DFT results

Formula & Space group & System & Method & Remark & Result \\
\hline
a-SiO₂ (4.1 OH/nm²) & - & reaction O-[C4H12NSi]* + HfI4 → O-HfI3* + [C4H12NSi]I at a full inhibitor layer of bis(dimethylamino)dimethylsilane (bound by SiMe2(NMe2)2 + H* → SiC4H12N* + C2H7N; 2.1 per nm²), A = 1.45 nm², P = 10 Pa & transition-state theory on ωB97M-V//r2SCAN+rVV10 & not checked against measurements; one patch of a glass that a learned potential made; the slab has a lower form; with estimated vibrations & log10 of the net rate per site in s⁻¹ at 150 °C, ignoring competing reactions -10.2; log10 of the net rate per site in s⁻¹ at 250 °C, ignoring competing reactions -8.5; log10 of the net rate per site in s⁻¹ at 350 °C, ignoring competing reactions -7.4 \\
α-aluminium oxide & - & Sc_Al & DD-RSH-CAM & this charge state isn't settled & distance between Sc and its nearest neighbor O in the +2 charge state 1.90 Å; Sc displacement from the ideal lattice site, charge state +2 0.26 Å; distance between Sc and its nearest neighbor O in the +1 charge state 1.97 Å; Sc displacement from the ideal lattice site, charge state +1 0.11 Å; distance between Sc and its nearest neighbor O in the 0 charge state 1.98 Å; Sc displacement from the ideal lattice site, charge state 0 0.10 Å \\
gaseous Al(OMe)2⁻ & - & singlet, anion of: dimethoxoaluminium & ωB97X-D3(BJ) & - & net Hirshfeld charge on the Al atom -0.11 e; lowest net charge (Hirshfeld) on an individual methoxido ligand -0.45 e; most positive Hirshfeld fragment charge of a methoxo (OCH₃) ligand -0.44 e \\
diamond cubic Si & Fd-3m & interstitial Mo, in its lowest form at each charge & HSE06 hybrid DFT & - & change in defect formation energy at -1.5% volumetric strain under hydrostatic deformation, charge state 0 27 meV; change in defect formation energy at +1.5% volumetric strain under hydrostatic deformation, charge state 0 -24 meV; formation energy shift for q = 0 under -2% in-plane biaxial strain on (001), energetically preferred orientation 52 meV; formation energy shift for q = 0 under +2% in-plane biaxial strain on (001), energetically preferred orientation -33 meV; ΔE_form (-1% strain, uniaxial stress ∥ [110], q = 0, most stable orientation) 9 meV; ΔE_form (+1% strain, uniaxial stress ∥ [110], q = 0, most stable orientation) -11 meV \\